Calculated properties

Within r2SCAN+rVV10, Th(HPO3)2 in P-3m1 is found to have a Th 6d orbital occupancy per atom of 1.4, a thorium 6d band centre (filled states only, valence band top at zero) of -3.46 eV, a Th 5f orbital occupancy per atom of 0.6, a thorium 5f band centre (filled states only, valence band top at zero) of -2.42 eV, a H 1s orbital occupancy per atom of 1.0 and a hydrogen 1s band centre (filled states only, valence band top at zero) of -3.61 eV.
Within r²SCAN, tetragonal Hf₂ZrFe₃ in P4/mmm is found to have a Hf 5d orbital occupancy per atom of 3.1, a DOS-weighted average of E − E_F over occupied Hf 5d states of -2.25 eV, a Zr 4d orbital occupancy per atom of 3.2, a DOS-weighted average of E − E_F over occupied Zr 4d states of -2.17 eV, a Fe 3d orbital occupancy per atom of 6.9 and a DOS-weighted average of E − E_F over occupied Fe 3d states of -1.51 eV.
orthorhombic CuPtPSe₂ in Cmc2₁ was studied in r²SCAN, where its Se 4p orbital occupancy per atom equals 4.5 and its DOS-weighted average of E − E_F over occupied Se 4p states equals -4.26 eV.
Within r²SCAN, orthorhombic Zr₂Fe₂Zn in Immm is found to have a Zr 4d orbital occupancy per atom of 3.3, a DOS-weighted average of E − E_F over occupied Zr 4d states of -1.91 eV, a Fe 3d orbital occupancy per atom of 6.9, a DOS-weighted average of E − E_F over occupied Fe 3d states of -2.16 eV, a Zn 3d orbital occupancy per atom of 9.9 and a DOS-weighted average of E − E_F over occupied Zn 3d states of -7.19 eV.
Within r²SCAN, tetragonal CaPtAs in I4₁md is found to have a Pt 5d orbital occupancy per atom of 9.2, a DOS-weighted average of E − E_F over occupied Pt 5d states of -3.36 eV, an As 4s orbital occupancy per atom of 1.7, a DOS-weighted average of E − E_F over occupied As 4s states of -11.55 eV, an As 4p orbital occupancy per atom of 4.1 and a DOS-weighted average of E − E_F over occupied As 4p states of -3.50 eV.
Within r2SCAN+rVV10, triclinic C₂₆H₂₄CoN₁₀O₄S₄ in P1̄ is found to have a N 2p orbital occupancy per atom of 3.3, a nitrogen 2p band centre (filled states only, valence band top at zero) of -4.84 eV, a H 1s orbital occupancy per atom of 0.5, a hydrogen 1s band centre (filled states only, valence band top at zero) of -7.24 eV, a S 3p orbital occupancy per atom of 4.0 and a sulfur 3p band centre (filled states only, valence band top at zero) of -3.87 eV.
Within r²SCAN, Mo3Al4Ge2 in C2 is found to have a Mo 4d orbital occupancy per atom of 5.5, a DOS-weighted average of E − E_F over occupied Mo 4d states of -2.11 eV, an Al 3p orbital occupancy per atom of 2.0, a DOS-weighted average of E − E_F over occupied Al 3p states of -3.63 eV, a Ge 4s orbital occupancy per atom of 1.2 and a DOS-weighted average of E − E_F over occupied Ge 4s states of -8.83 eV.
Ir2Zn6Ga in C2/m was studied in r²SCAN, where its Ir 5d orbital occupancy per atom equals 8.5, its DOS-weighted average of E − E_F over occupied Ir 5d states equals -2.85 eV, its Zn 3d orbital occupancy per atom equals 10, its DOS-weighted average of E − E_F over occupied Zn 3d states equals -7.81 eV, its Ga 4s orbital occupancy per atom equals 1.4 and its DOS-weighted average of E − E_F over occupied Ga 4s states equals -7.81 eV.
tetragonal Ba₃EuBr₄F₄ in P4mm was studied in r2SCAN+rVV10, where its Br 4p orbital occupancy per atom equals 5.6, its bromine 4p band centre (filled states only, valence band top at zero) equals -4.88 eV, its F 2p orbital occupancy per atom equals 5.6 and its fluorine 2p band centre (filled states only, valence band top at zero) equals -6.98 eV.
rhombohedral Cd₄ZnSe₅ in R3m was studied in r2SCAN+rVV10, where its Cd 4d orbital occupancy per atom equals 10, its cadmium 4d band centre (filled states only, valence band top at zero) equals -7.91 eV, its Zn 3d orbital occupancy per atom equals 10, its zinc 3d band centre (filled states only, valence band top at zero) equals -6.40 eV, its Se 4p orbital occupancy per atom equals 5.2 and its selenium 4p band centre (filled states only, valence band top at zero) equals -2.14 eV.
Within r²SCAN, orthorhombic BaZn₂AlSi in Imm2 is found to have a Ba 5p orbital occupancy per atom of 6.0, a DOS-weighted average of E − E_F over occupied Ba 5p states of -13.36 eV, a Zn 3d orbital occupancy per atom of 10, a DOS-weighted average of E − E_F over occupied Zn 3d states of -7.43 eV, an Al 3p orbital occupancy per atom of 2.7 and a DOS-weighted average of E − E_F over occupied Al 3p states of -3.25 eV.
Within r²SCAN, orthorhombic Sc₃Ni in Pnma is found to have a Sc 3d orbital occupancy per atom of 1.9, a DOS-weighted average of E − E_F over occupied Sc 3d states of -1.30 eV, a Ni 3d orbital occupancy per atom of 8.8 and a DOS-weighted average of E − E_F over occupied Ni 3d states of -2.30 eV.